{"formula": "TaMoIr3Co3", "sg": "Amm2", "case": "(010) biaxial strain, ε = +1.5%", "xc": "DFT (PBEsol)", "mean density of states in a window of roughly ±0.2 eV centred on E_F [states/eV per atom]": 0.752, "strain energy per atom [meV atom⁻¹]": 11.12, "mean in-plane stress (negative in compression) [GPa]": 9.042}